DFT results

* InGaZnO4, primary O recoil, layered, Ga/Zn-ordered structure, axes b < a < c, bonded to 3 In and 1 Zn, 182-atom cell at 0 K, kicked about 3° off [001], 60° from pointing at a bonded neighbour, on a line that passes 1.7 Å from the Zn atom 4.1 Å ahead, one trajectory after a recoil of 14.3 eV: r²SCAN molecular dynamics (remark: may be off, as a trajectory didn't conserve energy well) elapsed time t at peak PE 37.2 fs, displacement of the primary knock-on atom from its lattice site at maximum potential energy 2.94 Å, minimum Ga–Ga distance reached in the cell 2.81 Å, shortest Ga-In interatomic distance in the supercell during the trajectory 3.27 Å, shortest Ga-O interatomic distance in the supercell during the trajectory 1.73 Å, shortest Ga-Zn interatomic distance in the supercell during the trajectory 2.89 Å
* α-cristobalite SiO2(101) with 4.9 single silanols per nm², reaction O-SiH2(NHtBu)* + NH3 → O-SiH(NH2)(NHtBu)* + H2 (co-reactant's ligand exchange; following O-H* + SiH2(NHtBu)2 → O-SiH2(NHtBu)* + tBuNH2; the grafted Si is bonded to one O of the surface), 1.63 nm² cell: HSE06-D3(BJ)//r²SCAN+rVV10 (remark: r2SCAN+rVV10 missed its lab check on barriers; a higher saddle may lie on the way) barrier height ΔE‡ referenced to the adsorbed reactant state 1.57 eV, ETS relative to the separated reactants 0.88 eV
* AlP (F-43m) at a substitutional Cd doping level of 3.8×10²⁰ cm⁻³ (Al-site dopant fraction x = 1.56%), periodically doped with neutral impurities, r2SCAN cell parameters from before doping, excluding SOC: r2SCAN (remark: not checked against measurements; its carriers are neither clearly free nor bound) dopant-induced CB edge shift (host-core reference) 0.029 eV, band-unfolding weight of the CBM state 99 %, projection of the CBM state onto Cd 0.7 %
* wurtzite AlN with Mg on 8.33% of the cation sites and V on 4.17% of the cation sites, stress-free, one quasi-random Al42Mg4V2N48 cell, uniform polarization reversal through the layered hexagonal structure: r²SCAN+rVV10 (remark: this method missed its lab check; real films switch at far lower fields) theoretical intrinsic coercivity from the steepest slope of the polarization-reversal path, forward 25.5 MV/cm, intrinsic switching field from the maximum slope of the energy path, backward 25.8 MV/cm
* reaction SiH3Cl* → SiH2Cl* + H* on Si-terminated CoSi2(111) precovered with 2.7 Me-amd per nm², 1.49 nm² cell, Me-amd: N,N'-dimethylacetamidinate: RPBE//rev-vdW-DF2 (remark: the layer has a lower arrangement that the search missed; DFT didn't follow the whole path; the reactant is unbound in this method, so this means little) activation barrier relative to the adsorbed reactant 0.21 eV
* clean GaAs(110), strained by +3.0% in its plane, reaction Ga(CH3)3(g) → Ga(CH3)2* + CH3* (dissociative adsorption; Ga(CH3)2 goes to the As atom and CH3 to the Ga atom) at two bonded surface atoms (bare Ga and bare As), 1.44 nm² cell: ωB97M-V//r²SCAN+rVV10 (remark: not checked against measurements) adsorption energy before reaction, E(adsorbed) − E(separated) -0.95 eV, reaction energy ΔE, separated reactants → product -1.53 eV
* monoclinic Ga2O3, substitutional Rh impurity at the Ga site (RhGa), charge +1, spin 1/2, on the Ga site with 6 O at a mean 2.00 Å, about Cs symmetry, nucleus: O with 2 Ga at 1.86 to 1.98 Å and 1 Rh at 1.97 Å, 1.97 Å from the atom with the most spin, mean of 2 alike: HSE06 ¹⁷O principal hyperfine coupling constant (smallest in magnitude) 0.83 MHz, intermediate-magnitude principal value of the ¹⁷O hyperfine tensor 3.73 MHz, ¹⁷O HFC principal value Aii (greatest in magnitude) -22.5 MHz, core spin-polarisation contribution to A_iso(¹⁷O) 5.23 MHz
* GaAlSb2 [P-4m2], Bi on Al's site, an ordered alloy: HSE06 (remark: a charge may not be stable) maximum stable charge state, q_max 2 e
* amorphous indium gallium oxide with an atomic In:Ga ratio of 1:5, Ga atom (neighbours O at 1.84, 1.85, 1.87 and 1.87 Å; nearest metal Ga at 3.04 Å; 4.63 Å from the defect) at an O vacancy (charge +1; the missing O was bonded to 1 In and 2 Ga; nearest metals In at 2.1 Å, Ga at 2.2 Å, Ga at 2.4 Å, Ga at 2.8 Å and Ga at 2.8 Å): HSE06 on r²SCAN geometries (remark: not checked against measurements; a learned potential made the glass; this method's Ga and In couplings were 30 to 70% too small in two measured radicals; the isotropic part lacks core polarization; this form is never the stable one in HSE06) ⁶⁹Ga isotropic hyperfine coupling constant 93.0 MHz, ⁶⁹Ga hyperfine tensor eigenvalue closest to zero 89.0 MHz, principal value of A(⁶⁹Ga) with the second-largest magnitude 89.0 MHz, ⁶⁹Ga hyperfine coupling Azz (largest-magnitude principal value) 100 MHz
* the N-terminated rock-salt TaN(111) / CsCl-type RuAl(110) junction, listed from the bottom up, matched at 12:8 surface cells, strained by up to 2.2%, each crystal's close-packed rows turned from the last one's by 8°: PBEsol + Landauer transport (remark: the same calculation in r2SCAN missed its lab check on sharp joins of pure metals; an idealized interface; a layer is distorted or partly rebuilt; this functional has a lower form) Sharvin-corrected specific resistance 8.33 fΩ m², mean probability of reflection for electrons arriving from the underlying TaN 93.4 %, average reflection probability of electrons arriving from the overlying RuAl 91.9 %, ballistic Landauer conductance per unit area 0.1112 ×10¹⁵ S/m²
* Ni(CH2CHCH2)Cp adsorbed on Al/Ni-terminated NiAl(110) precovered with 10.7 H per nm², simulation cell of 0.94 nm² in the surface plane: r²SCAN+rVV10//rev-vdW-DF2 (remark: the same calculation in rev-vdW-DF2 missed its lab check on clean surfaces) formation energy with respect to gas-phase allyl(cyclopentadienyl)nickel -0.61 eV, change in adsorption energy relative to the clean surface (positive = weaker binding) 0.06 eV
* decomposition of adsorbed (CH3)2NNH2 to adsorbed N(CH3)2 and adsorbed NH2 on Mo(110) with 10.7 preadsorbed O atoms per nm², simulation cell of 1.12 nm² in the surface plane: optB88-vdW//rev-vdW-DF2 (remark: the same calculation in rev-vdW-DF2 missed its lab check on clean surfaces' barriers; the layer has a lower arrangement that the search missed) transition-state energy relative to that on the clean surface, both referenced to the gas phase 0.18 eV